Computed values

clean Co(0001) vs. methylated amorphous SiO2 as a proxy for SiOCH, with Si-CH3 and OH densities of 2.8 and 1.4 nm⁻², initial uptake of bis(ethylcyclopentadienyl)ruthenium after the inhibitor ethanol (100 Pa; a full layer wherever it stays), P_prec = 10 Pa by transition-state theory on r²SCAN+rVV10 (no better than guessing on published processes) (remark: this method missed its lab check on sticking probabilities; first steps on ideal surfaces, not a film's selectivity; one patch of a glass that a learned potential made; the limits are for a further step that takes 1 s or no time; the slab may have a lower form; this approach missed its lab check on selectivity; uptake on Co(0001) is rough; uptake on SiOCH is rough) -> lower limit of log10 of the uptake-rate ratio Co(0001)/SiOCH at 150 °C -8.0, upper limit of the log10 uptake-rate ratio Co(0001)/SiOCH at 150 °C -4.1